Simulation summary

At the HSE06 level, an yttrium dopant on a tin site in cassiterite (SnO2) (spin magnetic moments of 1 and 0 μB in charge states 0 and -1, respectively) shows an acceptor level (−/0) above E_v of 0.54 eV and an acceptor level (−/0) below E_c of 2.32 eV.
According to transition-state theory on rev-vdW-DF2//r²SCAN+rVV10, the etch step (*O)3Si(OH) + HF(g) + NH3(g) → (*O)3SiF + H2O(g) + NH3(g) (HF replacing OH, with NH3 as the proton's relay) on amorphous SiO2 with 1.4 free OH per nm² (at the Si that starts bonded to O at 1.62, O at 1.63, O at 1.65 and O at 1.66 Å, whose 1.62 Å bond breaks, 1.45 nm² cell) (remark: r2SCAN+rVV10 missed its lab check on barriers; a lower path may exist; one patch of a glass that a learned potential made; one site of one small amorphous model; the products lie above the transition state; the surface is metastable, as it has a lower form) has a common logarithm of the rate coefficient in s⁻¹ for crossing the barrier from the adsorbed state at 25 °C of 1.2, a common logarithm of the rate coefficient in s⁻¹ for crossing the barrier from the adsorbed state at 250 °C of 6.5 and a common logarithm of the rate coefficient in s⁻¹ for crossing the barrier from the adsorbed state at 600 °C of 9.4.
According to harmonic transition-state theory on rev-vdW-DF2, the surface step CH3NC(CH3)O* + O* → CH3C(O)NCH2* + OH* on the (111) face of nickel (remark: this method missed its lab check on barriers; the program warned about an electronic state) has a log10 of the forward rate constant in s⁻¹ at 200 °C, per site at unit coverages of -1.3, a log10 of the forward rate constant in s⁻¹ at 300 °C, per site at unit coverages of 1.1, a log10 of the forward rate constant in s⁻¹ at 400 °C, per site at unit coverages of 2.8 and a 300 °C reverse rate constant per site at unit coverages, log10(k/s⁻¹) of 2.9.
According to PBEsol on r²SCAN+rVV10 geometries, an orthorhombic (Pca2_1) ZrO2(001) ferroelectric capacitor with Ti-terminated TiN(111) electrodes at zero bias (8 cation planes thick, rock-salt TiN strained to fit the film, abrupt single-domain model, polarization counted from cubic fluorite, with 1 O added for each outermost cation at its top interface, polarized toward the top interface) (remark: not checked against measurements; a band edge is near the Fermi level in r2SCAN+rVV10, so carriers may spill into the film in the reference capacitor; electrons in the film probably pin an interface's barrier in the reference capacitor) has a Φ_n(top interface) − Φ_n(stoichiometric top interface) of 0.75 eV.
At the r²SCAN+rVV10 level, the reaction NH3(g) + CH3* → NH2* + CH4(g) (exchange with a surface group; the molecule's H atom bonds to the surface group's C atom, and the rest of the molecule stays on the surface) at a surface Ga atom on otherwise clean GaN(10-10), one Sc in the nearest like top site (not bonded to the site) (H on an adjacent N, 1.32 nm² surface cell) (remark: not checked against measurements; the barrier may be largely the molecule's release from another site) shows a ΔE‡ (from the adsorbed state) of 1.61 eV, a transition-state energy relative to the separated reactants of 0.00 eV and an activation energy of the reverse reaction starting from the adsorbed products of 1.54 eV.
At the r²SCAN+rVV10 level, the band of the antisymmetric Hf-N stretch of N bonded to two C and Hf (mixed with the rock of CH3 bonded to C; one mode per cell) at the reacting site after the step Si-H* + Hf(NEtMe)4 → Si-Hf(NEtMe)3* + HNEtMe on H-passivated Si0.5Ge0.5(100)-2×1 surface with one H atom per dimer atom (supercell cross-section 1.2 nm²) (remark: one random arrangement of the alloy; the product may have lower forms) shows an average bond length for the stretching mode of 2.007 Å, a Cartesian spring constant between the bonded atoms along the internuclear axis of 20.1 eV/Å² and a contrib. of named motion to band of 33 %.
At the PBEsol on rescaled r²SCAN geometries level, (001) cleavage with O occupying interstitial sites on the fracture plane in MoSi2 [I4/mmm] (C11b structure with 2.44 O atoms per nm² (equivalently 1 per 4 2D primitive cells), neutral cell, separation between planes 1.33 Å apart, both cleavage faces terminated by Si) (remark: not checked against measurements) shows a rigid ΔW_sep per O atom (doped minus pure crystal) of -2.21 eV, an ideal cleavage strength (rigid separation, estimated at the opening where the r2SCAN stress peaks) of 30.4 GPa and a peak traction change Δσ_max/σ_max,0 relative to the pure crystal (estimated at the r²SCAN peak opening) of -15.1 %.
At the r²SCAN+rVV10 on r²SCAN geometries level, an extra Sb atom in organosilicate glass (SiCOH) with one methyl group to three Si (Fermi level at mid-gap) (remark: not checked against measurements; the glass is a bond-switching model) shows a thermodynamically stable charge state of 0.00 e.
At the r²SCAN on HSE06 geometries level, a rhenium dopant on an aluminum site in alpha-Al2O3 (charge +1, spin 3/2, about C3 symmetry, nucleus: Al with 6 O at 1.85 to 1.97 Å, 3.3 Å from the atom with the most spin, mean of 3 alike) (remark: the isotropic part lacks core polarization) shows an isotropic component of the aluminum-27 hyperfine interaction of 5.93 MHz and a ²⁷Al anisotropic hyperfine constant b (A∥ = a + 2b) of 0.79 MHz.
According to RPBE on r²SCAN geometries, a knocked-on aluminum atom in AlF3 (α-AlF3 (176 atoms, 0 K), recoil from a site with 6 F neighbours, about 3° from [10-10], 40° from the closest bond, line passing 1.1 Å from the F atom 1.4 Å along the path, one MD trajectory after a 81 eV kick) (remark: not checked against measurements) has a trajectory maximum of E_pot − E_pot(perfect crystal) of 48.13 eV.
At the G0W0@ωB97X-D3(BJ)//ωB97X-D3(BJ) level, gaseous GeCl (name: chlorogermylidyne radical) (remark: not checked against measurements) shows a binding energy of occupied level 1 counted down from the HOMO, degenerate levels counted once of 7.5 eV, a binding energy of occupied level 2 counted down from the HOMO, degenerate levels counted once of 11.4 eV, a binding energy of occupied level 3 counted down from the HOMO, degenerate levels counted once of 11.9 eV, a binding energy of occupied level 4 counted down from the HOMO, degenerate levels counted once of 12.0 eV, a binding energy of occupied level 5 counted down from the HOMO, degenerate levels counted once of 12.3 eV and a binding energy of occupied level 6 counted down from the HOMO, degenerate levels counted once of 16.1 eV.
According to LDA, zinc blende GaN with Zn on 25% of the cation sites and Mo on 8.33% of the cation sites (stress-free, one quasi-random Ga32Zn12Mo4N48 cell) (remark: not checked against measurements; an electronic state is unsure; a structure has almost no gap, so the k-mesh may be too coarse) has an energy referenced to the wurtzite polymorph of -37.8 meV per formula unit.
According to r²SCAN, an ordered alloy formed by replacing 1 out of every 8 P atoms with N in InP [F-43m] (neutral In8P7N supercell, space group F-43m, (111)[11-2] shear, all other stress components relaxed) has a bond distance r_In–P (bond with the largest elongation, shear strain 0%) of 2.583 Å, a bond distance r_In–P (bond with the largest elongation, shear strain 1.4%) of 2.585 Å, a bond distance r_In–P (bond with the largest elongation, shear strain 3.5%) of 2.590 Å, a bond distance r_In–P (bond with the largest elongation, shear strain 7%) of 2.598 Å, a bond distance r_In–P (bond with the largest elongation, shear strain 10.5%) of 2.609 Å and a bond distance r_In–P (bond with the largest elongation, shear strain 14%) of 2.622 Å.
According to r²SCAN, an O atom (bonded to 1 In, 1 Ga and 2 Zn; 3.52 Å from the defect) at interstitial H (charge -1; as a hydroxyl; nearest metals In at 2.7 Å, Zn at 2.7 Å, Ga at 2.8 Å, Zn at 2.8 Å and Zn at 3.3 Å) in amorphous indium gallium zinc oxide with an atomic ratio of In:Ga:Zn = 5:1:6 (remark: not checked against measurements; a learned potential made the glass; it may ionize in a larger cell; metals trap two of the electrons, and in HSE06 such forms are almost never as stable as charge +1; without the cell's charged background, about 0.2 eV higher per unit of positive charge; with the core hole its sign may differ) has an initial-state O 1s core-level binding energy shift relative to the O average in the defect-free film of 0.22 eV and an O 1s binding energy shift in the initial-state approximation, relative to the same atom without the defect of -0.15 eV.
According to r²SCAN, ZnS [F-43m] (under [111] uniaxial tensile stress) has an energy relative to the unstrained structure at 1% tensile strain of 0.9 meV/atom, an energy relative to the unstrained structure at 2.5% tensile strain of 5.0 meV/atom, an energy relative to the unstrained structure at 5% tensile strain of 19.1 meV/atom, an energy relative to the unstrained structure at 7.5% tensile strain of 41.8 meV/atom, an energy relative to the unstrained structure at 10% tensile strain of 71.6 meV/atom and an energy relative to the unstrained structure at 12.5% tensile strain of 107.3 meV/atom.
According to ωB97M-V/SMD//B3LYP-D4, H3PO4-mediated Si–N bond cleavage in the Si(NH2)2(OH)-NHSiH3 cluster model of SiN_x in water (3 extra explicit H2O, [etchant] = 1 M, associative pathway) (remark: this method missed its lab check; the change with temperature is unreliable; probably overstates the barrier, as another protonated group would leave first; ωB97M-V's Si-N barriers are far below those from measured etch rates) has an activation free energy at 80 °C (largest rise from the reactants or any earlier minimum) of 56.6 kJ/mol and an activation free energy at 160 °C (largest rise from the reactants or any earlier minimum) of 58.7 kJ/mol.
At the r²SCAN level, the hydrogen interstitial complexed with a niobium dopant on a tungsten site in 2H-WSe2 (2H polytype, at the measured lattice, charge 0, C2v symmetry, atom: the defect's H, with 2 W and 1 Nb as neighbours) shows an Einstein wavenumber ν̃_E in the stiffest direction with the remaining atoms held fixed of 1399 cm^-1, a middle principal Einstein frequency of the atom with the rest of the lattice held fixed of 1356 cm^-1 and an Einstein wavenumber along the softest principal axis (all other atoms fixed) of 800 cm^-1.
According to r²SCAN+rVV10, TiN(100) slab, initially bare, with S surface coverage of 16.8 atoms per square nanometre (0.71 nm^2 surface supercell) (remark: a rebuilt layer, which a real surface needn't reach; from a provisional projection; the slab may be too thin) has a bond-averaged S-Ti ICOHP for added S atoms with Ti coordination number 4 of -2.53 eV and an ICOBI-derived mean bond order of S–Ti bonds formed by added S having 4 Ti in the first coordination shell of 0.48.
At the r²SCAN on HSE06 geometries level, As on N's site next to F on N's site in wurtzite GaN [P63mc] (charge +1, spin 1/2, about C1 symmetry, nucleus: N with 4 Ga at 1.92 to 1.96 Å, 3.37 Å from the atom with the most spin, mean of 2 alike) (remark: this charge is never the stable one; in a test radical the isotropic part was over 25% off the all-electron value) shows an isotropic ¹⁴N hfcc of 21.3 MHz and a dipolar hyperfine coupling T of ¹⁴N (A∥ = A_iso + 2T) of 3.21 MHz.
According to r²SCAN+rVV10 on r²SCAN geometries, one impact of a neutral 5 eV H atom on (100)-oriented Si slab with a 2×1 reconstruction and every dimer atom singly terminated by Br (normal incidence, aimed 0.1 Å from the highest Si atom, on a line passing 0.77 Å from an Br 2.1 Å above the top and 0.10 Å from an Si at the top, slab at 0 K) (remark: not checked against measurements; a longer run might end differently; one trajectory, not a mean) has an energy of the relaxed slab containing the H, plus the ejecta at rest, minus that of the untouched slab and the free projectile of -0.78 eV.
At the harmonic transition-state theory on RPBE//rev-vdW-DF2 level, the reaction CH4* → CH3* + H* on Si-terminated C54-TiSi2(111) precovered with 10.3 CH3 per nm² (cell cross-section 1.36 nm^2) (remark: the surface itself rearranges; the layer rearranges into a lower form than its reference; the layer has a lower arrangement that the search missed; the barrier may be too high, as the path starts above the reactants' lowest state; counts from the reactant's rearranged layer; the top may be too high, as its layer is in a higher form than the reactant's; may include a further rebuilding of the surface) shows a base-10 logarithm of the forward reaction rate constant in s⁻¹ at 200 °C of -31.0, a base-10 logarithm of the forward reaction rate constant in s⁻¹ at 300 °C of -24.0 and a base-10 logarithm of the forward reaction rate constant in s⁻¹ at 400 °C of -19.1.
According to r²SCAN, Be on Al's site next to a vacancy of As in zinc-blende AlAs [F-43m] (charge 0, C3v symmetry, local vibrational mode: the 2nd highest of 2, in a phonon gap) (remark: its lab check passed, but had no case like this) has a harmonic frequency ω of 289 cm^-1 and a vibrational wavenumber in the harmonic approximation using a cell with 64 sites and a single k point of 282 cm^-1.
At the optB88-vdW//rev-vdW-DF2 level, the surface reaction Mo(CH2CHCHCH2)3(ads) → Mo(CH2CHCHCH2)2(ads) + CH2CHCHCH2(ads) on Mo(110) at an initial CH2CHCHCH2 coverage of 1.7 nm⁻² (cell cross-section 1.75 nm^2) (remark: the same calculation in rev-vdW-DF2 missed its lab check on clean surfaces' barriers; the barrier may be far too high, as the path may not begin at the reactant's lowest pose; a lower path, on which other bonds change too, may exist; only an estimate, as no saddle converged) shows a barrier height from the adsorbed reactant to the transition state of 2.40 eV.
At the r²SCAN level, a rhenium dopant on a magnesium site in MgO (spin magnetic moments of 2 and 3 μB in charge states +3 and +2, respectively) (remark: the carrier changes its orbital on the way; such barriers missed their lab check, and real ones can be far lower) shows a nonradiative hole capture barrier in the Marcus approximation, charge state +2 before capture of 0.10 eV.
According to r²SCAN on HSE06 geometries, a germanium dopant on a zirconium site complexed with a gallium dopant on a zirconium site in monoclinic ZrO2 (charge 0, spin 1/2, about C1 symmetry, nucleus: Zr with 7 O at 2.02 to 2.37 Å, 2.37 Å from the atom with the most spin) (remark: a lower, rearranged state exists; the isotropic part lacks core polarization; in a test radical the isotropic part was over 25% off the all-electron value) has a ⁹¹Zr anisotropic hyperfine coupling constant b (A∥ = a + 2b) of -2.20 MHz.
At the r²SCAN level, a Zn atom (bonded to 4 O; 3.53 Å from the defect) at interstitial H (charge -1; as a hydroxyl; nearest metals Zn at 2.4 Å, Zn at 2.5 Å, Ga at 2.6 Å, Ga at 2.7 Å and Zn at 2.7 Å) in amorphous Ga-Zn oxide (Ga:Zn = 1:1) (remark: not checked against measurements; a learned potential made the glass; metals trap two of the electrons; includes a lasting rearrangement of the glass; without the cell's charged background, about 0.2 eV higher per unit of positive charge; with the core hole its sign may differ) shows an initial-state Zn 1s core-level binding energy shift relative to the Zn average in the defect-free film of -0.26 eV and a Zn 1s binding energy shift in the initial-state approximation, relative to the same atom without the defect of -0.21 eV.
At the ωB97M-V/C-PCM//B3LYP-D4 with no outer waters level, the complexation equilibrium [Ba(H2O)9]²⁺ + HPO4²⁻ ⇌ [Ba(HPO4)(H2O)7] + 2 H2O in water (ligand, in any protonation state: phosphate) (remark: the same calculation in ωB97M-V/SMD missed its lab check) shows a base-10 logarithm of the binding constant K at 25 °C of 13.6.
At the r²SCAN on HSE06 geometries level, a rhenium dopant on a silicon site in beta-Si3N4 (charge +1, spin 1, about Cs symmetry, nucleus: Si with 4 N at 1.71 to 1.75 Å, 3.15 Å from the atom with the most spin) (remark: the isotropic part lacks core polarization) shows an A_iso(²⁹Si) of -10.9 MHz and a ²⁹Si anisotropic hyperfine parameter b (with A∥ = a + 2b) of -1.27 MHz.
At the r²SCAN + one-dimensional multiphonon theory with HSE06 coupling level, the selenium vacancy in ZnSe (spin magnetic moments of 0 and 1 μB in charge states +2 and +1, respectively) (remark: one charge is never the lowest (negative U); one vibration describes it poorly; from an extrapolated curve; near or past the s-wave limit, so it only shows fast capture; such values missed their lab check badly, and real capture can be far faster) shows a direct multiphonon-emission cross section for conduction-band electron capture at room temperature, q = +2 of 4.1e-13 cm².
According to r²SCAN, a Ga atom (bonded to 4 O; 3.56 Å from the defect) at interstitial H (charge +1; as a hydroxyl; nearest metals Ga at 2.3 Å, Ga at 2.4 Å, Ga at 2.7 Å, Ga at 2.7 Å and Ga at 3.0 Å) in amorphous Ga2O3 (remark: not checked against measurements; a learned potential made the glass; without the cell's charged background, about 0.2 eV higher per unit of positive charge; with the core hole its sign may differ) has an initial-state Ga 1s core-level binding energy shift relative to the Ga average in the defect-free film of 0.10 eV and a Ga 1s binding energy shift in the initial-state approximation, relative to the same atom without the defect of 0.17 eV.
According to RPBE at r²SCAN's lattice, the hydrogen interstitial in ZrSiO4 [I4_1/amd] (charge -1, C2h symmetry, local vibrational mode: the 2nd highest of 2, a bend or wag of H across its bonds to Si and Si) has a harmonic frequency ω of 1388 cm^-1.
At the r²SCAN on PBEsol geometries level, Mg randomly substituted for Ru in Ru [P6_3/mmc] (N_defects/N_sites = 6.2/100) shows an approximate percentage of the projected density of states at E_F on Ru atoms of 100 % and an approximate percentage of the projected density of states at E_F on Mg atoms of 0.0 %.